[PBEsol on HSE06 geometries] alpha-Al2O3 (space group R-3c), F on O's site next to N on O's site, charge +1, spin 1/2, about C1 symmetry, nucleus: Al with 4 O at 1.78 to 1.94 Å and 1 N at 1.88 Å, 1.88 Å from the atom with the most spin: aluminum-27 nuclear quadrupole coupling eQV_zz/h = 7.71 MHz, local spin population from Voronoi analysis = 0.000 electrons
[hybrid DFT (HSE06)] 2H-AlN, Si-Zr pair (SiAl–ZrAl), charge +1, spin 1/2, about C1 symmetry, nucleus: Al with 4 N at 1.86 to 1.89 Å, 3.14 Å from the atom with the most spin: aluminum-27 nuclear quadrupole coupling eQV_zz/h = -2.08 MHz, EFG asymmetry (V_xx − V_yy)/V_zz = 0.51, local spin population from Voronoi analysis = 0.011 electrons, s-projected spin magnetization within the atom's PAW sphere = 0.002 electrons, integrated p spin density inside the atomic PAW sphere = 0.003 electrons